[DD-RSH-CAM] AlCuSeS (space group I2_12_12_1), V_{Cu} center: acceptor ionization energy (-1/0) = 0.15 eV, (-1/0) charge transition level below the CBM = 3.20 eV
[DD-RSH-CAM] wurtz-stannite GaCd2AgS4, Mn_{Ga} center: (0/+1) charge transition level above the VBM = 0.06 eV, donor ionization energy (0/+1) = 2.77 eV, acceptor ionization energy (-1/0) = 0.66 eV, (-1/0) charge transition level below the CBM = 2.16 eV
[HSE06] LiPrO2 (space group P21/c), interstitial Li (remark: further charges may be stable; 4f levels left out): (0/+1) charge transition level above the VBM = 4.59 eV, donor ionization energy (0/+1) = 0.37 eV
[r²SCAN with HSE06 band edges] CaP4O11 (space group Cmce), Cl_{O} center, on the 8f position with (x, y, z) = (0, 0.13, 0.4): (-1/+1) charge transition level above the VBM = 4.09 eV, (-1/+1) charge transition level below the CBM = 3.31 eV
[HSE06] BaNO3Cl (space group Pnma), La_{Ba} center: (0/+1) charge transition level above the VBM = 3.76 eV, donor ionization energy (0/+1) = 1.13 eV, acceptor ionization energy (-1/0) = 4.28 eV, (-1/0) charge transition level below the CBM = 0.61 eV
[HSE06] chalcopyrite AlInAs2 (space group I-42d), Si_{Al} center: (0/+1) charge transition level above the VBM = 1.64 eV, donor ionization energy (0/+1) = 0.00 eV
[HSE06] Cd2HgS3 (space group Cc), S_{i} center: (+1/+2) charge transition level above the VBM = 0.45 eV, (+1/+2) charge transition level below the CBM = 1.07 eV, (0/+1) charge transition level above the VBM = 0.59 eV, donor ionization energy (0/+1) = 0.93 eV
[HSE06] Ba6Te3SeS2 (space group C2/m), La_{Ba} center, 4i position, fractional coordinates 0.24, 0, 0.73: (0/+1) charge transition level above the VBM = 2.31 eV, donor ionization energy (0/+1) = 0.04 eV
[HSE06] scandium selenite (space group P6_3/m), S_{O} center, 12i position, fractional coordinates 0.17, 0.75, 0.58 (remark: further charges may be stable): (+3/+4) charge transition level above the VBM = 1.18 eV, (+3/+4) charge transition level below the CBM = 4.53 eV, (+2/+3) charge transition level above the VBM = 1.56 eV, (+2/+3) charge transition level below the CBM = 4.15 eV, (0/+2) charge transition level above the VBM = 1.62 eV, (0/+2) charge transition level below the CBM = 4.10 eV
[r²SCAN with HSE06 band edges] Al2Ga3P3S3 (space group Pmm2), V_{Ga} center, Wyck. 1a, frac. coords. 0 0 0: (-3/-2) charge transition level above the VBM = 1.55 eV, (-3/-2) charge transition level below the CBM = 1.12 eV
[HSE06] BeCu2SiS4 (space group I-42m), Cr_{Cu} center (remark: further charges may be stable): (0/+1) charge transition level above the VBM = 0.85 eV, donor ionization energy (0/+1) = 1.86 eV, (-2/0) charge transition level above the VBM = 2.58 eV, (-2/0) charge transition level below the CBM = 0.13 eV
[HSE06] TaSnO3 (space group C2), V_{O} center, Wyck. 4c, x/a = 0.05, y/b = 0.33, z/c = 0.33: (+1/+2) charge transition level above the VBM = 0.06 eV, (+1/+2) charge transition level below the CBM = 0.00 eV, (0/+1) charge transition level above the VBM = 0.06 eV, donor ionization energy (0/+1) = 0.00 eV